Simulation summary

gaseous CHFI, name: fluoroiodomethyl radical / ωB97M-V//ωB97X-D3(BJ) / adiabatic ionization energy 8.07 eV
isolated neutral Li–Rh atom pair, lowest-energy electronic state found / scalar-relativistic r2SCAN / energy of the next electron configuration found above the lowest (1.2 Å apart) 0.99 eV / energy of the next electron configuration found above the lowest (1.3 Å apart) 0.49 eV / energy of the next electron configuration found above the lowest (1.4 Å apart) 0.05 eV / energy of the next electron configuration found above the lowest (1.5 Å apart) 0.35 eV / energy of the next electron configuration found above the lowest (1.6 Å apart) 0.47 eV / energy of the next electron configuration found above the lowest (1.8 Å apart) 0.62 eV
baddeleyite-type hafnium oxide, Ti–vacancy pair moving on the Hf sublattice, path: the lowest for long-range travel along one line, charge -4 / DFT-r2SCAN (remark: a rival form or path lies close; not checked against measurements) / lowest principal value of the saddle's elastic dipole less the ground state's orientation average (positive if it expands the crystal) -4.9 eV / middle principal value of the saddle's elastic dipole less the ground state's orientation average (positive if it expands the crystal) 6.1 eV / highest principal value of the saddle's elastic dipole less the ground state's orientation average (positive if it expands the crystal) 10.8 eV
copper in Fm-3m, isolated 3.1 nm thick (111) slab, 15 atomic planes, ordered array of 9 F adatoms per nm² on the upper surface, at 300 K, current flow in the [1-21] direction / PBEsol on rescaled r2SCAN geometries (remark: not checked against measurements) / ballistic conductance per width (Fermi level shifted by -0.2 eV) 39.0 G₀/nm / ballistic conductance per width (Fermi level shifted by -0.1 eV) 39.8 G₀/nm / ballistic conductance per width (Fermi level shifted by +0.1 eV) 38.6 G₀/nm / ballistic conductance per width (Fermi level shifted by +0.2 eV) 38.5 G₀/nm
interstitial oxygen in amorphous indium gallium oxide (In:Ga = 1:1), peroxide-type site, coordination in charge state 0: O_a (Ga 1.90 Å, In 2.43 Å), O_b (In 2.12 Å, In 2.14 Å), Fermi level: CBM, reference: ½O2 / HSE06 (relaxed in HSE06) (remark: a learned potential made the glass; not checked against measurements, and a related check on crystals missed; one site in one model) / formation energy (charge 0) 1.06 eV / formation energy (charge -1) 0.66 eV / formation energy (charge -2) -0.45 eV
amorphous indium gallium zinc oxide with an atomic ratio of In:Ga:Zn = 2:1:2, O atom (bonded to 4 In; 3.66 Å from the defect) at an O vacancy (charge 0; the missing O was bonded to 2 In, 1 Ga and 1 Zn; nearest metals Zn at 1.5 Å, In at 1.9 Å, Ga at 2.5 Å, In at 2.6 Å and Zn at 3.1 Å) / HSE06 on r2SCAN geometries (remark: such values missed their lab check; a learned potential made the glass) / quadrupole coupling C_Q of ¹⁷O 1.95 MHz
Sn replacing Ga, with added H, close to the interface of the a-SiO2/a-InGaZnO4 heterostructure, model no. 2, 6.3 angstroms inside the InGaZnO4 (amorphous) from interface 1 / HISS (remark: one site in one model; not checked against measurements) / binding energy (positive if bound) relative to a free H atom (Fermi level at the VBM of amorphous InGaZnO4) 6.38 eV / binding energy (positive if bound) relative to a free H atom (Fermi level at mid-gap of amorphous InGaZnO4) 4.61 eV / binding energy (positive if bound) relative to a free H atom (Fermi level at the CBM of amorphous InGaZnO4) 2.83 eV
vicinal 4H-SiC(000-1) surface with bilayer steps and H termination, reaction SiH2(g) + H* → SiH3* (insertion in a surface bond) at a surface Si atom at a step's edge, periodic surface cell, 2.62 nm² / HSE06-D3(BJ)//r2SCAN+rVV10 (remark: not checked against measurements; a structure isn't fully relaxed) / transition-state energy (relative to the separated reactants) -1.05 eV
Si(001)-2x1:Cl, reaction GeH2(g) + Cl* → GeH2Cl* (insertion in a surface bond) at a surface Ge atom next to Si, periodic surface cell, 2.36 nm² / r2SCAN+rVV10 / length of the new Ge-Ge bond in the product 2.42 Å / length of the new Ge-Cl bond in the product 2.16 Å
Zn6 cluster adsorbed on clean alpha-Al2O3(0001), adsorption only, no surface reaction / rev-vdW-DF2 (remark: the same calculation in r2SCAN+rVV10 missed its lab check; the flat form isn't level) / energy of the heaped or upright form less the flat-lying form 0.27 eV
Cl monomer on Ti(0001) / DFT-PBEsol (remark: the same calculation in r2SCAN+rVV10 missed its lab check on barriers; the program warned about an electronic state) / hopping diffusion barrier in the easiest direction 0.116 eV
V_O near the interface of m-ZrO2 (001) over amorphous SiO2, distance from interface 1 into m-ZrO2: 1.5 Å, site bonded to 3 zirconium atoms / DFT-HSE06 (remark: one site in one model; one charge is only metastable; this method missed its lab check) / vertical level above valence band of monoclinic ZrO2 (charge -2 to -1) 4.60 eV / relaxation energy after the vertical transition (charge -2 to -1) 0.91 eV / mass-weighted displacement ΔQ between the charge states (-1/-2) 3.0 amu^½ Å
HF2⁻-induced silicon–oxygen bond cleavage in Si(OH)3–OB(OH)3⁻ (a molecular model of borosilicate glass) in aqueous medium, 3 extra explicit H2O, [etchant] = 1 M, associative pathway / ωB97M-V/SMD//B3LYP-D4 (remark: this method missed its lab check; the change with temperature is unreliable; continuum solvation is poor at so high a charge) / Gibbs energy barrier at 80 °C (largest rise from the reactants or any minimum reached first) 67.7 kJ/mol / log10 of the Eyring rate per bond in s⁻¹ (80 °C, 1 mol/L of etchant) 2.9
interstitial hydrogen in amorphous indium zinc oxide (In:Zn = 2:1), independent structural model 4 with 168 atoms / DD-PBE0 (remark: a learned potential made the glass; not checked against measurements) / transition level below conduction band (+1/-1, between each charge's most stable site, counting only the hydride at -1) -0.88 eV / transition level below conduction band (+1/-1, between each charge's most stable site) -0.66 eV
amorphous Ta2O5 with 4.7 OH per nm², reaction [C6H5N]H* + HfCl4 → [C6H5N]HfCl3* + HCl at a full inhibitor layer of aniline (bound by aniline + OH* → C6H6N* + H2O; 3.9 per nm²), 1.27 nm² cell, gas at 10 Pa / transition-state theory on optB88-vdW//r2SCAN+rVV10 (remark: not checked against measurements; one patch of a glass that a learned potential made; the slab has a lower form; with estimated vibrations) / Arrhenius activation energy of the reaction from the adsorbed state (250 °C) 1.96 eV / log10 of the rate constant of the reaction from the adsorbed state in s⁻¹ (250 °C) -5.8 / log10 of the reverse rate constant in s⁻¹ (250 °C) 10.2 / log10 of the reaction probability per collision (250 °C) -16.5
cyclo[CCHCHCHCHCH]* + O* → cyclo[CCHCHCCHCH]* + OH* on W(110) / optB88-vdW//rev-vdW-DF2 (remark: the same calculation in rev-vdW-DF2 missed its lab check) / activation barrier from the separately adsorbed reactants 1.73 eV
interstitial H near the interfaces of the Hf0.5Zr0.5O2/SiO2/Si(001) structure, 1.0 Å into the Si from interface 1, the upper (001) face of Si against SiO2, bonded to 2 Si at charge +1, bonded to 1 Si at charge -1, Fermi level at the VBM of Si, against H2 molecules / HISS (remark: one site in one model; not converged with the cell's size; its depth differs with its charge; not checked against measurements) / formation energy (charge -1) 2.27 eV
amorphous indium-zinc oxide (1:1 In:Zn), In atom (bonded to 6 O at 2.11 to 2.40 Å), pristine, quenched model 1 / HSE06 on r2SCAN geometries (remark: such values missed their lab check, which had only other elements; a learned potential made the glass) / quadrupole coupling C_Q of ¹¹⁵In 186 MHz
amorphous In-Ga-Zn oxide (In:Ga:Zn = 1:3:2), Ga atom (bonded to 5 O at 1.83 to 2.34 Å), defect-free, quenched sample 4 / r2SCAN with semicore states (remark: such values missed their lab check; a learned potential made the glass) / quadrupole coupling C_Q of ⁷¹Ga 23.9 MHz
methylated amorphous SiO2 (a model of SiOCH), with 2.8 Si-CH3 and 1.4 OH per nm², FC6H4NH2 adsorbed, 1.45 nm² cell, gas at 10 Pa / transition-state theory on rev-vdW-DF2//r2SCAN+rVV10 (remark: not checked against measurements; one patch of a glass that a learned potential made; the slab may have a lower form) / log10 of the equilibrium fractional coverage by the intact molecule, ignoring reactions (250 °C) -5.7
amorphous InGaZnO4 of low density (5.53 g/cm³), In atom (bonded to 5 O; to 6 O without the defect; 2.74 Å from the defect) at an O vacancy holding one H (charge -1; as H on metal; the missing O was bonded to 4 In; nearest metals In at 1.9 Å, In at 2.0 Å, In at 2.5 Å, In at 2.7 Å and Ga at 3.6 Å) / DFT-r2SCAN (remark: not checked against measurements; a learned potential made the glass; metals trap two of the electrons, and in HSE06 such forms are almost never as stable as charge +1; includes a lasting rearrangement of the glass; without the cell's charged background, about 0.2 eV higher per unit of positive charge; with the core hole its sign may differ) / initial-state In 1s binding-energy shift (relative to its element's mean in the defect-free film) -0.20 eV / initial-state In 1s binding-energy shift (relative to the same atom without the defect) -0.12 eV
molybdenum disilicide in I4/mmm, (001) facet, outer planes as cut: Si/Mo/Si/Si at depths of 0.0/1.3/2.6/3.9 Å, axes: 3.2 × 3.2 × 7.9 Å / RPBE//rev-vdW-DF2 (remark: not checked against measurements) / surface energy 2.2 J/m2
O2 adsorbed on Ru(0001) precovered with 2.9 C2H5 per nm², 1.02 nm² cell / RPBE//rev-vdW-DF2 (remark: the same calculation in rev-vdW-DF2 missed its lab check on clean surfaces; an adsorbed state may be short-lived; it may split as it lands; the search may have missed a lower arrangement of the layer) / adsorption energy (negative if bound) -1.35 eV
amorphous In-Ga-Zn oxide (In:Ga:Zn = 3:1:2), O atom (bonded to 3 In and 1 Zn; 3.46 Å from the defect) at an O vacancy holding one H (charge +1; as H on metal; the missing O was bonded to 1 In, 1 Ga and 2 Zn; nearest metals Zn at 2.0 Å, Zn at 2.0 Å, In at 2.5 Å, Ga at 2.9 Å and Ga at 3.2 Å) / DFT-r2SCAN (remark: such values missed their lab check; a learned potential made the glass) / quadrupole coupling C_Q of ¹⁷O -2.29 MHz / field-gradient asymmetry η 0.33
gas-phase dissociative ionization e⁻ + AlMe(AsH3) → Al(AsH3)⁺ + CH3 + 2 e⁻ / ωB97M-V//ωB97X-D3(BJ) (remark: not checked against measurements) / thermochemical threshold energy at 0 K 8.22 eV
wurtzite GaN in P63mc, Rh on Ga's site, net spin 1 μB at charge +1 and 2 μB at charge 0 / DD-r2SCAN (remark: such barriers missed their lab check, and real ones can be far lower) / Marcus capture barrier (electron capture at charge +1) 0.91 eV / Marcus capture barrier (hole capture at charge 0) 0.38 eV
gas-phase dissociative ionization e⁻ + RuCpCl(CO)2 → RuCp(CO)2⁺ + Cl + 2 e⁻ / B2GP-PLYP-D3(BJ)//ωB97X-D3(BJ) (remark: not checked against measurements) / thermochemical threshold energy at 0 K 10.23 eV
Sb substituting for Si at the coincidence interface of C54 TiSi2(001) with Si-terminated 3C-SiC(111), solute density one per 0.59 nm², 3:7 coincidence cell, 10.7° rotation, SiC strained by 1.6% and 1%, cell setting with a shortest and c longest / DFT-r2SCAN (remark: this method missed its lab check; an idealized interface, with no sites tried inside the SiC) / Rice-Wang change in the work of separation per solute atom (negative if embrittling) (solute on the TiSi2 fracture surface) -1.45 eV / change in the work of separation per area (solute on the TiSi2 fracture surface) -0.39 J/m²
gas-phase ion-pair formation e⁻ + HfMe4 → HfMe3⁺ + CH3⁻ + e⁻ / ωB97M-V//ωB97X-D3(BJ) (remark: not checked against measurements) / thermochemical threshold energy at 0 K 9.71 eV
H-covered InP(001)-2×2, reaction Zn(CH3)2(g) + H* → ZnCH3* + CH4(g) (exchange with a surface group; the molecule's C atom bonds to the surface group's H atom, and the rest of the molecule stays on the surface) at a surface P atom, a single H on every dimer, surface cell of 1.39 nm² / r2SCAN+rVV10 (remark: not checked against measurements) / activation barrier (from the adsorbed state) 1.06 eV / transition-state energy (relative to the separated reactants) 0.43 eV / reverse barrier (from the adsorbed products) 1.84 eV / overall barrier (largest rise from any state to a later one, desorption included) 1.06 eV
the gas-phase reaction PdMe2(tmeda) → PdMe(tmeda) + Me, tmeda: tetramethylethylenediamine / a collision-limit estimate on r2SCAN-D4//PBE0-D3(BJ) (remark: not checked against measurements) / log10 of an upper bound on the high-pressure rate constant in s⁻¹ (200 °C) -8.3 / log10 of an upper bound on the high-pressure rate constant in s⁻¹ (300 °C) -3.4 / log10 of an upper bound on the high-pressure rate constant in s⁻¹ (400 °C) -0.1
amorphous indium gallium zinc oxide with an atomic ratio of In:Ga:Zn = 1:4:1, Ga atom (bonded to 4 O; 2.88 Å from the defect) at an O vacancy holding one H (charge +1; as H on metal; the missing O was bonded to 1 In and 2 Ga; nearest metals Ga at 1.9 Å, In at 2.5 Å, Ga at 2.9 Å, Ga at 2.9 Å and Ga at 3.3 Å) / LAK on r2SCAN geometries (remark: such values missed their lab check; a learned potential made the glass) / quadrupole coupling C_Q of ⁷¹Ga -11.5 MHz